First-principles data

compound, space group, system, functional, result
TiSc₂O₅, "Cmcm, No. 63", -, HSE, computed E_g (direct) 5.02 eV
6H-perovskite Ru₂CaBa₃O₉, -, "double counting: following, kelvin: 600", "r2SCAN+DMFT at 600 K, paramagnetic", largest screened local moment along one axis from paramagnetic DMFT 2.17 Bohr magnetons